Simulation summary

According to r2SCAN on HSE06 geometries, the V_O–V_Si pair in sinoite (Si2N2O) (charge -1, spin 1/2, about C1 symmetry, nucleus: Si with 3 N at 1.63 to 1.78 Å and 1 O at 1.67 Å, 4.45 Å from the atom with the most spin) (remark: the isotropic part lacks core polarization) has an isotropic ²⁹Si hyperfine coupling a of -11.1 MHz and an axial ²⁹Si hyperfine coupling b (A∥ = a + 2b) of -1.49 MHz.